Computed values

1. Ru<sub>2</sub>CaSrP<sub>2</sub> in Imma: DFT (r2SCAN) (remark: doubtful: the cell and its end members may not have kept one structure) excess enthalpy over a mechanical mixture of P4/nmm SrRuP and P4/nmm CaRuP -0.014 meV atom⁻¹